Calculated properties

## (111)-oriented SrRh2B2 surface (Fddd)
r²SCAN results
work function: 2.64 eV

## (100)-oriented fluorite-type AuAl2 surface
GGA-PBE results
work function: 4.49 eV

## (111)-oriented Hf2GaSb3 surface (P-4m2)
r2SCAN+rVV10 results
work function: 4.48 eV

## CoSbTe (P21/c), (001) surface, no spin
r2SCAN+rVV10 results
work function: 4.69 eV

## LaLu3Ir4 (P4/mmm), (001) surface
r²SCAN results
work function: 1.89 eV

## (10-12)-oriented Zr5Sn4 surface (P6_3/mcm)
r²SCAN results
work function: 3.80 eV

## (103)-oriented Ni3Sb2Se2 surface (C2/m), no spin
r²SCAN results
work function: 4.95 eV

## (111)-oriented fluorite-type LaH2 surface (Fm-3m)
r2SCAN+rVV10 results
work function: 2.57 eV

## (100)-oriented half-Heusler LuPdSb surface
r2SCAN+rVV10 results
work function: 3.59 eV

## CaSi2 (I41/amd), (110) surface
r²SCAN results
work function: 3.60 eV

## (110)-oriented CsCl-type TiZn surface
r2SCAN+rVV10 results
work function: 4.47 eV

## (110)-oriented Ce2NiCu surface (Fm-3m)
r²SCAN results
work function: 2.61 eV

## (010)-oriented SrLaGa surface (Cmcm)
r2SCAN+rVV10 results
work function: 2.56 eV

## (001)-oriented SrRuSi surface (P4/nmm)
GGA-PBE results
work function: 2.50 eV

## (10-11)-oriented Pt3Te2 surface (R32)
r²SCAN results
work function: 4.54 eV

## Ce2MoN3 (Immm), (103) surface
r2SCAN+rVV10 results
work function: 3.33 eV

## (001)-oriented CsLaRu4As4 surface (P4/mmm)
GGA-PBE results
work function: 1.10 eV

## La3Tl (Pm-3m), (110) surface
GGA-PBE results
work function: 2.82 eV

## (101)-oriented RaPd2P2 surface (P4/nmm)
r²SCAN results
work function: 4.16 eV

## (111)-oriented LuRu surface (Pm-3m)
r2SCAN+rVV10 results
work function: 3.81 eV

## (0001)-oriented CsNb3Bi2Sb3 surface (P6_3/mmc)
r2SCAN+rVV10 results
work function: 2.35 eV

## (110)-oriented Th3SnB surface (Pm-3m)
r2SCAN+rVV10 results
work function: 2.62 eV

## (001)-oriented LaHfTa5Mo3 surface (P4/nmm)
r²SCAN results
work function: 2.97 eV

## (001)-oriented KRh2Ge2 surface (I4/mmm)
r²SCAN results
work function: 1.54 eV

## (100)-oriented KAu4Sn2 surface (I4/mcm)
GGA-PBE results
work function: 3.14 eV

## (010)-oriented Mg5Cu3Sb5 surface (Imm2)
r²SCAN results
work function: 4.54 eV

## (110)-oriented Ca3Mg surface (Pm-3m)
GGA-PBE results
work function: 2.57 eV

## (110)-oriented Ni3VS4 surface (P-43m), no spin
GGA-PBE results
work function: 5.34 eV

## (110)-oriented LuAu4 surface (I4/m)
r2SCAN+rVV10 results
work function: 4.85 eV

## (210)-oriented Hf2ReAl surface (Fm-3m)
r2SCAN+rVV10 results
work function: 4.01 eV

## (11-20)-oriented SrPd5 surface (P6/mmm)
r²SCAN results
work function: 4.05 eV

## (0001)-oriented Ca2Pt3Ga surface (R-3m)
r²SCAN results
work function: 2.78 eV